Computed values

DFT (PBEsol) predicts that cubic Pt6GaSn (Fm-3m, No. 225) has a calculated E_gap of 0.0 eV.
DFT (r2SCAN) gives hexagonal LiAgC2 (P-6m2, No. 187) (biaxially strained by -3% in the (0001) plane) a calculated E_gap of 1.2 eV.